[DFT (LDA)] In2Al2N3P in #25: crystallographic density Dx = 5.092 g/cm3, mean nearest-neighbour (NN) spacing = 2.032 Å, lattice constant a = 3.392 Å, b-axis lattice constant = 3.506 Å, c-axis lattice parameter = 9.778 Å, average In-site bond length (4 nearest neighbors) = 2.227 Å
[WC] SiC in P-6m2 (remark: doubtful: it includes the strain energy of another functional's geometry): relative energy vs. the R3m polymorph = 1271 meV/atom
[DFT (PBEsol)] ScBPAs in #160: ΔEf = -0.19 eV atom⁻¹
[DFT (LDA)] GaBNSb in #160 (remark: doubtful): DOS within ~0.2 eV of EF = 0.129 states/eV per atom